Calculated properties

We ran r²SCAN+rVV10 on the polar Pca2₁ phase of ZrO$_{2}$ with 18.8 cat.% Ho and compensating vacancies on 4.69% of O sites (stress-free, Zr$_{26}$Ho$_{6}$O$_{61}$ SQS supercell, one configuration) (remark: the polar phase is strongly distorted; a more distorted form of the stress-free polar phase is lower) and found that its effective coordination number of Ho is 6.5, its mean bond length of Ho is 2.278 Å, its effective coordination number of Zr is 6.5, its mean bond length of Zr is 2.143 Å, its effective coordination number of O is 3.4 and its mean bond length of O is 2.161 Å.